First-principles data

CsLiBr2 [No. 129]
functional: r2SCAN with spin–orbit coupling
valence spin splitting: 0.00 meV
valence spin splitting coefficient α: 0.00 eV Å
conduction spin splitting: 0.00 meV
conduction spin splitting coefficient α: 0.00 eV Å

Ca3Ir2As3 [No. 63]
functional: DFT-r2SCAN
permittivity at 633 nm (ε1): 1.7
permittivity at 633 nm (ε2): 12